DFT (PBEsol) run on Sc₂SbSe (R3̄m) finished: ΔH_f = -1.33 eV/atom
hybrid DFT (HSE06) run on Nb4VN5 (Amm2) (remark: doubtful: it includes the strain energy of another functional's geometry) finished: ΔH_f = -1.25 eV/atom
hybrid DFT (HSE06) run on tin titanium oxide (Sn₂TiO₄) (P3̄m1) finished: ΔH_f = -1.73 eV/atom
MACE-MPA-0 (machine-learned potential) run on silver bismuth gallium oxide (Ag₂BiGaO₄) (P3̄m1) finished: ΔH_f = -1.01 eV/atom
DFT-LDA run on titanium tantalum silicide (TiTa₃Si₂) (Fmm2) (remark: doubtful: it includes the strain energy of another functional's geometry) finished: ΔH_f = -0.63 eV/atom
DFT (r2SCAN) run on K₂WO₂F₄ (C2/m) finished: ΔH_f = -2.75 eV/atom
PET-OMAD-S (machine-learned potential) run on intermetallic MgMoAu₂ (P4/mmm) finished: ΔH_f = -0.10 eV/atom
PET-OMat-S (machine-learned potential) run on rubidium rhodium selenide (RbRhSe₂) (R3̄m) finished: ΔH_f = -0.68 eV/atom
SOGGA11 run on magnesium platinum silicide (MgPt₂Si₂) (C2/m) finished: ΔH_f = -0.75 eV/atom
MS2 run on YCoGa5 (P4/mmm) finished: ΔH_f = -0.51 eV/atom
optPBE-vdW run on zirconium molybdenum tungsten silicide (Zr₃MoW₂Si₃) (Amm2) finished: ΔH_f = -0.52 eV/atom
DFT-LDA run on intermetallic ScRhPtZn (F4̄3m) finished: ΔH_f = -0.89 eV/atom
DFT (PBEsol) run on cobalt zinc silicide (Co₂Zn₂Si) (P3̄m1) finished: ΔH_f = -0.23 eV/atom
r2SCAN+D3(BJ) run on Cs₂NaAsBr₅Cl (I4mm) (remark: doubtful: it includes the strain energy of another functional's geometry) finished: ΔH_f = -1.61 eV/atom
DFT (PBEsol) run on hafnium gallium nitride (Hf₂GaN) (R3m) finished: ΔH_f = -1.20 eV/atom
DFT (PBEsol) run on intermetallic LaGa₃Al (I4mm) finished: ΔH_f = -0.49 eV/atom
PET-OMAD-S (machine-learned potential) run on Al5P2As3 (I-4m2) finished: ΔH_f = -0.48 eV/atom
RPA@r2SCAN run on AlB2-type ZrB₂ finished: ΔH_f = -1.06 eV/atom; vs experiment: formation enthalpy = -324 kJ/mol (298 K)
hybrid DFT (HSE06) run on Y2ScAl6 (P6/mmm) finished: ΔH_f = -0.55 eV/atom
optB86b-vdW run on Mg₂Hg₄Se₃S₃ (P1) (remark: doubtful: it includes the strain energy of another functional's geometry) finished: ΔH_f = -0.57 eV/atom
DFT (PBEsol) run on intermetallic Fe₃Rh (Pm3̄m) (remark: not the ground state) finished: ΔH_f = 0.09 eV/atom
DFT-LDA run on Ta6W4CuRh (I4/mmm) (remark: doubtful: it includes the strain energy of another functional's geometry) finished: ΔH_f = -0.08 eV/atom
RPA@r2SCAN run on intermetallic NbVPd₂ (P4/mmm) finished: ΔH_f = -0.29 eV/atom
DFT (r2SCAN) run on ordered CdS₀.₂Se₀.₄Te₀.₄ (R3m) finished: ΔH_f = -0.54 eV/atom
vdW-DF-cx run on RbK4AuAs2 (R-3m) finished: ΔH_f = -0.53 eV/atom
hybrid DFT (HSE06) run on ordered Hg₀.₈Mg₀.₂Se₀.₈Te₀.₂ (Imm2) finished: ΔH_f = -0.48 eV/atom
DFT (PBEsol) run on intermetallic Zr₃PtCu₂Zn₃ (P6̄2m) finished: ΔH_f = -0.42 eV/atom
DFT (r2SCAN) run on intermetallic VAl (Pmma) finished: ΔH_f = -0.26 eV/atom
hybrid DFT (HSE06) run on intermetallic BaPtGa₃ (I4mm) finished: ΔH_f = -0.70 eV/atom
PET-MAD-S 1.6 (machine-learned potential) run on lutetium telluride (Lu₂Te₃) (P2₁/m) finished: ΔH_f = -1.55 eV/atom
MS-PBEl run on Ca2HfZrAs4 (P2/m) finished: ΔH_f = -1.18 eV/atom
DFT-LDA run on NaLiSeO₄ (I4̄) (remark: doubtful: it includes the strain energy of another functional's geometry) finished: ΔH_f = -1.57 eV/atom